HSE run on Pb2BaS3 in I4/mmm, tetragonal finished: computed direct band gap = 1.75 eV, ρ_calc = 6.23 g/cm³
r2SCAN+rVV10 run on ScAuK2I6 in P4/mmm, tetragonal finished: computed direct band gap = 1.61 eV
HSE run on ScHg4F5 in Cmmm, orthorhombic finished: computed direct band gap = 2.20 eV
HSE run on Nb2Mg4O9 in P-3c1, trigonal finished: computed direct band gap = 5.27 eV